Computed values

tungsten in Im-3m, kink in a step parallel to the [1-11] direction on the (110) facet, kinked vicinal slabs (17 14 -5) and (15 10 -3) without reconstruction, 11.8 and 10.0 Å between kinks, 9.2 and 8.8 Å terraces, both kink types averaged by RPBE on rescaled PBEsol geometries (remark: the same calculation in r2SCAN+rVV10 missed its lab check) => kink creation energy 416 meV, average thermal kink spacing estimated at 25 °C for non-interacting kinks 1.5e+06 nm, average thermal kink spacing estimated at 200 °C for non-interacting kinks 3700 nm, average thermal kink spacing estimated at 400 °C for non-interacting kinks 180 nm